First-principles data

Ruddlesden-Popper Sr4Hf3O10, (001) film at +2% biaxial strain, space group P21/c, the ideal Ruddlesden-Popper cell's axes a ≤ b
functional: PBEsol on r²SCAN+rVV10 geometries
remark: not checked against measurements; the Ruddlesden-Popper cell can't hold tilts that may lower it
mean Born effective charge of Sr along a: 2.45 e
mean Born effective charge of Sr along b: 2.45 e
mean Born effective charge of Sr along c: 2.56 e
mean Born effective charge of Hf along a: 5.61 e
mean Born effective charge of Hf along b: 5.61 e
mean Born effective charge of Hf along c: 5.45 e

w-aluminum nitride, B_Al-B_Al pair, charge -1, spin 1/2, about C1 symmetry, nucleus: Al with 4 N at 1.89 to 1.94 Å, 2.47 Å from the atom with the most spin
functional: HSE06
remark: this charge is never the stable one
quadrupole coupling eQVzz/h of ²⁷Al: -2.06 MHz
field-gradient asymmetry η: 0.44
net spin on the atom (in its Voronoi cell): 0.072 electrons
net s spin on the atom (in its PAW sphere): -0.001 electrons
net p spin on the atom (in its PAW sphere): 0.011 electrons
net d spin on the atom (in its PAW sphere): 0.015 electrons

α-cristobalite SiO2(101) with 4.9 single silanols per nm², reaction O-Fe(C5H5)* + N2H4 → O-Fe(NHNH2)* + CpH (co-reactant's ligand exchange; following O-H* + FeCp2 → O-Fe(C5H5)* + CpH; the grafted Fe is bonded to one O and one OH of the surface), 1.63 nm² cell
functional: r²SCAN+rVV10
remark: this method missed its lab check on barriers; a lower path may exist
activation barrier (from the adsorbed state): 1.44 eV
transition-state energy (relative to the separated reactants): 0.34 eV
reverse barrier (from the adsorbed products): 0.68 eV
overall barrier (largest rise from any state to a later one, desorption included): 1.84 eV

Si30C10O55H30 supercell representing OSG (SiCOH) with 1 terminal methyl per 3 Si, reaction Si-O + H2S → Si-SH + H-O of one molecule with one Si-O bond, for cleavage of one 1.62 Å bond selected for a low transition-state energy, where the attacked Si has 4 O neighbors and the departing O has 2 Si neighbors, with an Si–O–Si angle of 122°
functional: r²SCAN+rVV10
remark: the glass is a bond-switching model
zero-point correction to the energy of the molecule beside the bond before it reacts (relative to the free gas and the empty glass): 0.04 eV
zero-point correction to the transition-state energy (relative to the free gas and the empty glass): -0.02 eV
zero-point correction to the reaction energy (from the free gas and the empty glass): 0.13 eV

a single Ta adatom on Rh(111)
functional: transition-state theory on RPBE with PBEsol's prefactor
remark: the same calculation in r2SCAN+rVV10 missed its lab check on barriers
rate per path of hopping in the easiest direction (25 °C): 720000 s⁻¹
rate per path of hopping in the easiest direction (100 °C): 1.5e+07 s⁻¹
rate per path of hopping in the easiest direction (250 °C): 4.5e+08 s⁻¹
rate per path of hopping in the easiest direction (400 °C): 3e+09 s⁻¹

clean Ta(110), ordered monolayer of the thiol C12H23F3S (R-SH → RS* + ½ H2, R = 12,12,12-trifluorododecyl)
functional: rev-vdW-DF2
remark: this kind of calculation missed its lab check
packing density with the lowest energy per molecule (out of 3.26, 3.72 and 4.35): 3.26 molecules/nm²

O vacancy with added H and F near the interface of orthorhombic Hf0.5Zr0.5O2(100) on amorphous SiO2, orthorhombic Hf0.5Zr0.5O2 side, distance to interface 1 = 0.7 Å
functional: TASK
remark: one site in one model; a metastable level in HSE06; the same calculation in HSE06 missed its lab check
transition level above valence band of orthorhombic Hf0.5Zr0.5O2 (+2/+1): 5.10 eV
transition level above valence band of orthorhombic Hf0.5Zr0.5O2 (-1/-2): 4.64 eV

amorphous ternary oxide containing indium and gallium in a mole ratio of 3 to 1, Ga atom (neighbours O at 1.89, 1.91, 1.94 and 2.05 Å; H at 1.65 Å; nearest metal In at 3.15 Å; 1.65 Å from the defect) at an O vacancy holding two H (charge 0; as two H on metals; the missing O was bonded to 3 In and 1 Ga; nearest metals Ga at 2.1 Å, In at 2.2 Å, In at 2.2 Å, In at 2.3 Å and In at 3.6 Å)
functional: r2SCAN
remark: such values missed their lab check; a learned potential made the glass
quadrupole coupling C_Q of ⁷¹Ga: -17.8 MHz
field-gradient asymmetry η: 0.79

HfZrO4 (Pc), interstitial N, net spin 1 μB at charge +4 and 0 μB at charge +3, in a metastable form at charge +4
functional: DD-r²SCAN
remark: one charge is never the lowest (negative U); from an extrapolated curve; such values missed their lab check
relaxation energy (charge +4, from the geometry of charge +3): 1.21 eV
Huang Rhys factor (charge +4, from the geometry of charge +3): 39

F⁻-induced Ge–O bond scission in the GeO2 model cluster Ge(OH)3-OGe(OH)3 in water, 1 additional explicit water molecule(s), etchant 1 mol/L, associative pathway
functional: LC-ωPBE-D3(BJ)/SMD//B3LYP-D4
remark: this method missed its lab check; with so few waters the barrier may be far off
Gibbs energy barrier at 25 °C (largest rise from the reactants or any minimum reached first): 60.5 kJ/mol
log10 of the Eyring rate per bond in s⁻¹ (25 °C, 1 mol/L of etchant): 2.2

(Na, Ta) co-substituted perovskite CaTiO3 (4 Na on Ca sites and 4 Ta on Ti sites per 8 formula units), one SQS supercell relaxed to zero stress, P1 symmetry, pseudocubic a ≤ b ≤ c
functional: r²SCAN+rVV10
remark: not checked against measurements; the perovskite cell's tilts and polarity may come from its cation order; the cell is polar, so this may be a frozen ferroelectric's response; includes local shifts around the defects
ionic polarization from formal charges: 8.3 μC/cm²

β-Ga2O3 (C2/m), Fe on Ga's site next to Mg on Ga's site, charge 0, spin 2, on the Ga site with 6 O at a mean 2.00 Å and the Ga site with 6 O at a mean 2.00 Å, about C1 symmetry, nucleus: O with 3 Ga at 1.86 to 2.07 Å and 1 Fe at 2.10 Å, 2.1 Å from the atom with the most spin
functional: r²SCAN on HSE06 geometries
quadrupole coupling eQVzz/h of ¹⁷O: -2.44 MHz
net spin on the atom (in its Voronoi cell): 0.104 electrons

4H-silicon carbide, O_i-Be_Si pair, ground-state configuration in each charge state
functional: HSE06
remark: not checked against measurements
change in formation energy at a hydrostatic volume change of -1.5% (charge -2, Fermi level at the valence band top): 167 meV
change in formation energy at a hydrostatic volume change of +1.5% (charge -2, Fermi level at the valence band top): -168 meV
change in formation energy at -2% biaxial strain in the (001) plane (charge -2, Fermi level at the valence band top): -36 meV
change in formation energy at +2% biaxial strain in the (001) plane (charge -2, Fermi level at the valence band top): -378 meV
change in formation energy at -1% strain under uniaxial stress along [100] in the most favourable orientation (charge -2, Fermi level at the valence band top): -141 meV
change in formation energy at +1% strain under uniaxial stress along [100] in the most favourable orientation (charge -2, Fermi level at the valence band top): -125 meV

amorphous oxide with a metal composition of In:Ga:Zn = 2:1:3, O atom (bonded to 2 In, 1 Ga and 1 Zn at 1.95 to 2.49 Å), melt-quench model no. 3, without defects
functional: r²SCAN with semicore states
remark: such values missed their lab check; a learned potential made the glass; the sign means little, as η is near 1
quadrupole coupling C_Q of ¹⁷O: 2.96 MHz

α-Ga2O3 (R-3c) doped with Ti on 1.56% of the Ga sites (6.5×10²⁰ cm⁻³), periodic array of neutral dopants, at the undoped r2SCAN lattice, site symmetry 1
functional: r2SCAN
remark: not checked against measurements; another form is close in energy, and other methods may prefer it
mean linear lattice strain if the cell were freed: 0.069 %
lattice strain along c if the cell were freed: 0.086 %
lattice strain perpendicular to c if the cell were freed: 0.061 %
linear lattice strain per dopant density: 1.07 Å³
calculated change in the band gap from the dopants' lattice strain alone: -0.023 eV

sapphire (aluminum oxide), Mg_Al-La_Al pair, ground-state configuration in each charge state
functional: DD-r²SCAN
remark: not checked against measurements
transition level above valence band (0/-1): 2.46 eV
pressure coefficient of the transition level's height above the valence band (0/-1): 3 meV/GPa
pressure coefficient of the transition level's depth below the conduction band (0/-1): 47 meV/GPa

amorphous phase of InGaZnO4 (270 K/ps quench), O atom (bonded to 3 In and 1 Ga; 3.32 Å from the defect) at an O vacancy (charge +2; the missing O was bonded to 1 In, 1 Ga and 1 Zn; nearest metals Zn at 1.9 Å, In at 2.2 Å, Zn at 2.5 Å, Ga at 3.1 Å and Zn at 3.4 Å)
functional: HSE06 on r²SCAN geometries
remark: such values missed their lab check; a learned potential made the glass; includes a lasting rearrangement of the glass
quadrupole coupling C_Q of ¹⁷O: 2.30 MHz

zb-ZnS(110) with 1 ML H2S (one per top Zn), a third of the H2S dissociated to SH + H, etch step *Zn + *SH + HF(g) + HF(g) → *Zn-F + HF(g) + H2S(g) (HF turning SH into H2S, with a second HF as the proton's relay), surface area of 1.22 nm² per cell
functional: ωB97M-V//r²SCAN+rVV10
remark: not checked against measurements; other bonds change too; the reference surface relaxed to a lower form
reaction energy (from the separated reactants to the separated products): 0.83 eV

diamond cubic Si (Fd-3m), Ga on Si's site next to Te on Si's site, charge 0, spin 1/2, about C3v symmetry, nucleus: Si with 4 Si at 2.36 Å, 4.48 Å from the atom with the most spin, mean of 3 alike, the higher in isotropic coupling's size of 2 such
functional: r²SCAN on HSE06 geometries
remark: the cell is far too small for this state; sensitive to the k-mesh; the isotropic part lacks core polarization
isotropic ²⁹Si hyperfine coupling a: -22.7 MHz
axial ²⁹Si hyperfine coupling b (A∥ = a + 2b): 0.09 MHz

quartz-type germania, Cd_Ge center
functional: r2SCAN
local moment on the Cd atom (charge +3, in its PAW sphere): 0.00 μB

Ni(CH2CCH2) on Ni-terminated δ-Ni2Si(100) (b < a < c setting) with 8.6 SiCl nm⁻² preadsorbed, in-plane cell area 1.05 nm²
functional: RPBE//rev-vdW-DF2
remark: the same calculation in rev-vdW-DF2 missed its lab check on clean surfaces; the layer has a lower arrangement that the search missed
formation energy (against Ni(s), CH4(g) and H2(g)): 5.90 eV

elementary step CH3* + * → CH2* + H* on NiAl(100) with Al termination
functional: RPBE//rev-vdW-DF2
activation barrier from the adsorbed reactant: 1.41 eV

HfO2:Y (Pca2₁, 12.5% cation-site substitution, 3.12% of O sites vacant for charge balance), (001)-oriented film at -2% biaxial strain, single Hf28Y4O62 special quasirandom structure
functional: r²SCAN+rVV10
volume per cation site: 32.97 Å³
mean polar displacement of the anions from their fluorite sites: 0.244 Å
mean in-plane stress (positive if tensile): -9.4 GPa

amorphous In-Ga-Zn oxide (In:Ga:Zn = 1:1:2), metal with a share of the trapped electrons at an O vacancy (charge 0)
functional: LAK ΔSCF on r²SCAN geometries
remark: not checked against measurements; a learned potential made the glass; some sites may ionize in a larger cell; some sites aren't minima in HSE06; some sites include a lasting rearrangement of the glass
core-level In 3d binding-energy shift (relative to its element's mean in the defect-free film, mean over 17 sites where that is In): -0.28 eV
core-level In 3d binding-energy shift (relative to its element's mean in the defect-free film, lowest of 17 sites where that is In): -0.82 eV
core-level In 3d binding-energy shift (relative to its element's mean in the defect-free film, highest of 17 sites where that is In): -0.03 eV
scatter (1σ) of the core-level In 3d binding-energy shift (over 17 sites where that is In): 0.21 eV
core-level In 3d binding-energy shift (relative to its element's mean in the defect-free film, mean over the 12 sites where it's bonded to 4 O): -0.29 eV
core-level In 3d binding-energy shift (relative to its element's mean in the defect-free film, mean over the 3 sites where it's bonded to 5 O): -0.18 eV